DFT results

PBEsol run on perovskite SrTiO3:Ca (4 Ca_Sr per 8 f.u.), single SQS, (111) film under -2% biaxial strain, space group P1 (remark: not checked against measurements; the perovskite cell's tilts and polarity may come from its cation order) finished: energy cost of straining the stress-free cell = 49.4 meV per formula unit